Calculated properties

[WC] ordered Sn0.5Ge0.5Se2 [C2]: E_mix (ref. GeSe2 and SnSe2, both I-42d) = -2.168 meV per atom